First-principles data

compound  symmetry  theory  remark  formation energy per atom [eV atom⁻¹]
CdHg5S5Se  P3m1  HSE06 hybrid DFT  -  -0.31
CoRh3Ru4  Pm  GGA-PBEsol  -  0.05
Re3S3Se2Te  Cm  PET-OMat-S (machine-learned potential)  doubtful: it includes the strain energy of another functional's geometry  -0.18
Hg3Pb4S6Se  R3m  GGA-PBEsol  -  -0.23
Fe4Ni  I4/m  r2SCAN meta-GGA  doubtful: it includes the strain energy of another functional's geometry  -0.03
KBiRu2O6  P4/mmm  AM05  doubtful: it includes the strain energy of another functional's geometry  -1.05
MnSn4  Fmmm  GGA-PBEsol  -  0.01
BiO4Sc7Te8  I4mm  HSE06 hybrid DFT  doubtful: it includes the strain energy of another functional's geometry  -1.80
IrO3  R-3c  RPA@r2SCAN  -  -0.42
AuCaGeNaS4  C2  AM05  doubtful: it includes the strain energy of another functional's geometry  -0.84
Hf3NbC2Si2  P3m1  TM  doubtful: it includes the strain energy of another functional's geometry  -0.85
InTi8  I4/mmm  MACE-MPA-0 (machine-learned potential)  -  -0.04